According to r2SCAN+rVV10, the band of the N-H stretch of hydrogen-bonded NH bonded to two Si (the lower in wavenumber of 2 such; one mode per cell) on a-Si2N2O with NH2, OH and NH surface densities of 1.7, 3.4 and 3.4 nm⁻² (lateral cell size 1.2 nm²) (remark: such values missed their lab check in r2SCAN+rVV10; one small patch, and a learned potential made the glass; rough for a hydrogen-bonded group) has a 0→1 transition wavenumber (Morse oscillator estimate) of 3222 cm-1.
At the B2GP-PLYP-D3(BJ)//ωB97X-D3(BJ) level, gaseous SnF2Br2 (name: dibromodifluorotin) (remark: not checked against measurements) shows a vertical ionisation energy (VIE) of 11.54 eV, an adiabatic IE of 11.10 eV, an EA (vertical) of 1.49 eV, an AEA of 2.65 eV and an anion vertical detachment energy of 3.73 eV.
According to HISS, interstitial H in amorphous Ga-Zn oxide (Ga:Zn = 2:1) (168-atom sample no. 7, Fermi level at the conduction band minimum, against ½H2) (remark: a learned potential made the glass; the activation energy is too high, to judge by measurements) has a formation plus migration energy for long-range diffusion, from the lowest-energy site, charge state +1 of 1.33 eV.
At the r2SCAN+rVV10 level, a surface Ru atom (bonded to 9 Ru, and to C of the adsorbate; level with the adsorbate-free surface's top heavy atom) beside intact adsorbed HfCp2Me2 on bare Ru(0001) (coverage 0.99 per nm²) (remark: at best metastable, as a reacted form is lower) shows a Ru-Ru bond length (min) of 2.57 angstrom, a longest Ru–Ru bond of 2.76 angstrom and a ruthenium–carbon bond distance to the adsorbate of 2.18 angstrom.
According to r2SCAN-D4//ωB97X-D3(BJ), the gas-phase dissociative electron attachment e⁻ + HCOOMe → O2CH⁻ + CH3 (parent molecule: methyl formate) (remark: not checked against measurements) has a 0 K thermochemical limit for the reaction of 0.15 eV.
According to PBEsol at r2SCAN's lattice, the F_{O}-H_{i} associate in hafnium zirconate [Pc] (polar o-phase, alternating Hf/Zr (001) layers, q = 0, 3-coordinate O site, defect point group C1) has a length of the H–Hf bond at the defect center in a supercell of 96 lattice sites with single-k-point sampling of 1.976 angstrom and a length of the F–H bond at the defect center in a supercell of 96 lattice sites with single-k-point sampling of 2.041 angstrom.
According to transition-state theory on r2SCAN+rVV10, the reaction Hf(NMe2)4 → C8H23HfN4* + H* (by C-H scission; Hf(NMe2)4 = tetrakis(dimethylamido)hafnium) at a full inhibitor layer of trimethoxy(propyl)silane (bound by Si(nPr)(OMe)3 → SiC6H15O3* + ½ H2; 1.8 per nm²) on Pt (111), bare (1.67 nm² supercell, gas pressure 10 Pa) (remark: not checked against measurements; with estimated vibrations) has an Arrhenius activation energy at 250 °C, relative to the adsorbed state of 0.74 eV, a log₁₀ of the Arrhenius prefactor for the surface reaction starting from the adsorbed state, in s⁻¹, at 250 °C of 13.1, a log k (base 10, k in s⁻¹) for the surface reaction from the adsorbed state at 250 °C of 6.0, a base-10 logarithm of the reverse rate coefficient in s⁻¹ at 250 °C of 2.9 and a log10 of the reaction probability per surface collision at 250 °C of -7.1.
At the B2GP-PLYP-D3(BJ)//ωB97X-D3(BJ) level, the gas-phase ion-pair formation e⁻ + C6F14 → n-C4F9⁺ + C2F5⁻ + e⁻ (parent molecule: perfluorohexane) (remark: not checked against measurements) shows a 0 K thermochemical limit for the reaction of 10.74 eV.
At the PBEsol + a Boltzmann-Landauer line model level, a polycrystalline RhAl (CsCl prototype) BEOL interconnect line with a 1 nm non-conducting liner (trench twice as deep as wide, 295 K, diffuse walls, grain length a third of the conductor's width) (remark: not checked against measurements; some of the line model's inputs missed their lab checks; the grain boundaries' resistance may not be converged) shows a unit-length resistance of the line at a trench width of 12 nm of 5960 Ω/μm.
According to CCSD(T)//ωB97X-D3(BJ), the reaction BClBr2(g) + e⁻ → BBr2⁺(g) + Cl⁻(g) + e⁻ (remark: not checked against measurements) has a 0 K thermochemical limit for the reaction of 8.58 eV.
According to rev-vdW-DF2, the reaction CH2NH* → CH2* + NH* on Si-terminated C49-TiSi2(021) (axes a < c < b) (remark: this method missed its lab check; the surface itself rearranges) has an activation barrier relative to the adsorbed reactant of 0.76 eV.
At the B2GP-PLYP-D3(BJ)//ωB97X-D3(BJ) level, gaseous NiCpH (name: (cyclopentadienyl)hydridonickel) (remark: not checked against measurements; the double hybrid and the other functionals disagree) shows an EA (vertical) of 1.68 eV and an AEA of 1.90 eV.